SOGGA run on FeIr4 [I4/m] (remark: not the ground state) finished: density of states N(E) averaged over approximately E_F ± 0.4 eV = 1.020 states/eV per atom, degree of spin polarisation around E_F = 2.70 %, largest atomic spin magnetic moment = 2.336 μB
PET-OMat-S+D3(BJ) (machine-learned potential) run on Al2GaN3 [I-4m2], biaxially strained by -3% in the (001) plane finished: mean atomic volume = 10.4 A^3/atom
GGA-PBEsol run on SSeSnSr [Pmm2] finished: wavenumber of the lowest-lying optical phonon at the Brillouin zone centre (negative if imaginary) = 36.66 1/cm
r²SCAN run on trilithium niobate [I4/mmm] (remark: without LO-TO splitting) finished: highest phonon wavenumber at q = 0 (without LO–TO splitting) = 697 1/cm
r²SCAN run on Ba2Al4Si3Ge [P-4m2] finished: phonon-limited basal-plane resistivity at 300 K = 14.88 uOhm cm, c-axis resistivity due to electron-phonon scattering at 300 K = 255.0 uOhm cm, electron-phonon coupling strength λ = 0.557, electron mean free path λ (300 K) = 7.347 nm
HISS run on AlAuRh2 [P4/mmm] finished: calculated band gap = 0.00 eV
TM run on Mg2Pb2S3Se [Pmm2] finished: mean atomic volume = 29.0 A^3/atom
vdW-DF2 run on AgMg2Y3 [P4/mmm], with the lattice vectors of Mg2Sc3Ag finished: density of states N(E) averaged over approximately E_F ± 0.2 eV = 0.885 states/eV per atom
r²SCAN run on GeSi6Sn [Cm] (remark: without LO-TO splitting) finished: highest phonon wavenumber at q = 0 (without LO–TO splitting) = 480 1/cm
r²SCAN run on AuGaSe2 [I-42d] finished: wavenumber of the lowest-lying optical phonon at the Brillouin zone centre (negative if imaginary) = -26.16 1/cm
HSE run on MoNa2O2Se2 [C2/c] (remark: doubtful: it relaxed to a cell whose proportions differ from the given one's by over 8%) finished: effective mass of electrons = 1.43 m_e
RS-DDH run on MgMoN2 [P6_3/mmc], under uniaxial strain of +2% in the [0001] direction finished: calculated band gap = 1.39 eV